First-principles data

- peroxy linkage formed by self-trapped holes (charge state +2) in an amorphous oxide of In and Ga in the atomic ratio 2:1, charge +2, as a peroxide ion, with O bonded to In at 2.18 Å, In at 2.18 Å, and O bonded to Ga at 1.90 Å, In at 2.26 Å: DFT-r2SCAN (remark: a learned potential made the glass) O–O bond length 1.474 angstrom, harmonic wavenumber of the highest localised defect vibration (host immobilised) 891 cm-1, average Bader charge of those O atoms -0.70 e
- O₂_i molecule in a-In-Ga-Zn-O at an In:Ga:Zn atomic ratio of 1:4:1, charge 0, as a triplet O2 molecule, with O bonded to Zn at 2.44 Å, and O bonded to no metal: DFT-r2SCAN (remark: a learned potential made the glass) O–O bond length 1.215 angstrom, harmonic wavenumber of the highest localised defect vibration (host immobilised) 1511 cm-1, average Bader charge of those O atoms -0.09 e
- oxygen interstitial defect in a-In-Zn-O, In/Zn = 1/2, charge 0, as a peroxide ion, with O bonded to Zn at 2.00 Å, Zn at 2.07 Å, In at 2.24 Å, and O bonded to In at 2.19 Å, In at 2.51 Å: DFT-r2SCAN (remark: a learned potential made the glass) O–O bond length 1.500 angstrom, harmonic wavenumber of the highest localised defect vibration (host immobilised) 839 cm-1, average Bader charge of those O atoms -0.72 e
- single O₂ molecule in an interstitial position in amorphous InGaZnO₄ cooled from the melt at 3 K/ps, defect charge 0, O₂ in the triplet state, with no O–metal bonding: DFT-r2SCAN (remark: a learned potential made the glass) O–O bond length 1.205 angstrom, harmonic wavenumber of the highest localised defect vibration (host immobilised) 1580 cm-1, average Bader charge of those O atoms -0.05 e
- peroxo species hosting self-trapped holes (charge state +2) in the amorphous phase of In₂O₃, charge +2, as a peroxide ion, with O bonded to In at 2.20 Å, In at 2.30 Å, In at 2.35 Å, and O bonded to In at 2.27 Å, In at 2.27 Å, In at 2.35 Å: DFT-r2SCAN (remark: a learned potential made the glass) O–O bond length 1.508 angstrom, harmonic wavenumber of the highest localised defect vibration (host immobilised) 827 cm-1, average Bader charge of those O atoms -0.72 e
- O₂_i molecule in a-In-Ga-Zn-O at an In:Ga:Zn atomic ratio of 5:1:6, charge -2, as a peroxide ion, with O bonded to Zn at 2.03 Å, In at 2.33 Å, and O bonded to Zn at 2.05 Å, In at 2.30 Å, In at 2.39 Å: DFT-r2SCAN (remark: a learned potential made the glass) O–O bond length 1.491 angstrom, harmonic wavenumber of the highest localised defect vibration (host immobilised) 854 cm-1, average Bader charge of those O atoms -0.71 e
- O₂_i molecule in a-In-Ga-Zn-O at an In:Ga:Zn atomic ratio of 1:1:4, charge 0, as a triplet O2 molecule, with O bonded to Zn at 2.41 Å, and O bonded to Zn at 2.22 Å: DFT-r2SCAN (remark: a learned potential made the glass) O–O bond length 1.228 angstrom, harmonic wavenumber of the highest localised defect vibration (host immobilised) 1406 cm-1, average Bader charge of those O atoms -0.12 e
- oxygen interstitial defect in a-In-Ga-O, In/Ga = 1/1, charge 0, as a peroxide ion, with O bonded to Ga at 1.92 Å, In at 2.27 Å, and O bonded to Ga at 1.91 Å, Ga at 2.05 Å: DFT-r2SCAN (remark: a learned potential made the glass) O–O bond length 1.465 angstrom, harmonic wavenumber of the highest localised defect vibration (host immobilised) 902 cm-1, average Bader charge of those O atoms -0.70 e
- interstitial O in amorphous In-Ga-Zn oxide (In:Ga:Zn = 1:3:6), charge 0, as a peroxide ion, with O bonded to Ga at 1.92 Å, Zn at 2.23 Å, and O bonded to Ga at 1.92 Å, Ga at 1.94 Å: DFT-r2SCAN (remark: a learned potential made the glass) O–O bond length 1.478 angstrom, harmonic wavenumber of the highest localised defect vibration (host immobilised) 901 cm-1, average Bader charge of those O atoms -0.71 e
- interstitial O in amorphous In-Ga-Zn-O with an In:Ga:Zn atomic ratio of 2:1:2, charge 0, as a peroxide ion, with O bonded to Ga at 1.93 Å, In at 2.32 Å, In at 2.50 Å, and O bonded to Ga at 1.99 Å, Zn at 2.05 Å: DFT-r2SCAN (remark: a learned potential made the glass) O–O bond length 1.488 angstrom, harmonic wavenumber of the highest localised defect vibration (host immobilised) 860 cm-1, average Bader charge of those O atoms -0.71 e
- peroxy linkage formed by self-trapped holes (charge state +2) in an amorphous oxide of In and Ga in the atomic ratio 1:5, charge +2, as a peroxide ion, with O bonded to Ga at 1.97 Å, Ga at 2.00 Å, and O bonded to Ga at 1.99 Å, In at 2.27 Å: DFT-r2SCAN (remark: a learned potential made the glass; the holes would rather be in the valence band) O–O bond length 1.473 angstrom, harmonic wavenumber of the highest localised defect vibration (host immobilised) 901 cm-1, average Bader charge of those O atoms -0.69 e
- oxygen interstitial defect in a-In-Zn-O, In/Zn = 1/1, charge 0, as a peroxide ion, with O bonded to Zn at 2.16 Å, In at 2.18 Å, In at 2.30 Å, and O bonded to Zn at 2.16 Å, In at 2.16 Å, In at 2.39 Å: DFT-r2SCAN (remark: a learned potential made the glass) O–O bond length 1.467 angstrom, harmonic wavenumber of the highest localised defect vibration (host immobilised) 903 cm-1, average Bader charge of those O atoms -0.71 e